According to r2SCAN, Ba2CuCoN2 in P21/c has a crystallographic density D_x of 5.62 g/cm^3, an energy above the convex hull of competing phases of 6 meV/atom and an atomization energy per atom of 4.23 eV atom⁻¹.
At the r²SCAN+rVV10 level, trigonal BiMg3As2P in P3m1, No. 156 shows an E_f of -0.40 eV atom⁻¹.
According to r2SCAN, orthorhombic Ga2Sr2Te5 in Pbca, No. 61 has a volume of 35.7 Å³ per atom.
At the r²SCAN+rVV10 level, Y2PtP2S in P-3 shows a volume of 19.9 Å³ per atom.
According to r²SCAN+rVV10, monoclinic MoSbO5 in C2/c, No. 15 has a magnetization M of 0.00 μB per atom.
At the r2SCAN level, monoclinic Ga3Zn2Ge5 in P2/c, No. 13 shows a volume of 19.7 Å³ per atom.
According to r²SCAN+rVV10, monoclinic VTaZrO7 in P2_1/m, No. 11 has a magnetization M of 0.00 μB per atom.
At the r2SCAN level, orthorhombic Au2Mo4Ca in Imma, No. 74 shows a volume of 18.1 Å³ per atom.
At the r²SCAN+rVV10 level, tetragonal Mn2Zn5Ba2As2Te4Se2 in P-4m2, No. 115 shows an incompressibility of 52 GPa.
According to r2SCAN, tetragonal Ti4Y2LaN8 in I4/mmm, No. 139 has a magnetization M of 0.00 μB per atom.
At the HSE06 level, rhombohedral TiHfScMgO6 in R3, No. 146 shows a theoretical direct gap E_g^dir of 2.54 eV.
At the r2SCAN level, MgZn2Se3 in Cmc21 shows an E_f of -1.05 eV atom⁻¹.